Simulation summary

amorphous InGaZnO₄ containing an O_i defect, charge 0, as a peroxide ion, with O bonded to Ga at 1.94 Å, Ga at 2.32 Å, and O bonded to Ga at 1.89 Å, Zn at 2.27 Å, Zn at 2.36 Å by r2SCAN (remark: a learned potential made the glass) → O-O bond length 1.497 Å, highest harmonic wavenumber of the defect's atoms, with the host held 836 cm-1, mean Bader charge of that O -0.71 e